formula & system & theory & length of the new Sb-As bond in the product [Å] & length of the new C-Ga bond in the product [Å] \\
\hline
clean GaAs (110) facet & reaction Sb(CH3)3(g) → Sb(CH3)2* + CH3* (dissociative adsorption; Sb(CH3)2 goes to the As atom and CH3 to the Ga atom) at two bonded surface atoms (bare Ga and bare As), 1.35 nm² cell & r²SCAN+rVV10 & 2.65 & 1.97 \\